Simulation summary

Crystal & Method & Remark & 0 K bond dissociation energy [eV] \\
\hline
gas-phase dissociation GeH3(SiMe3) → GeH2(SiMe3) + H & CCSD(T)//ωB97X-D3(BJ) & not checked against measurements & 3.46 \\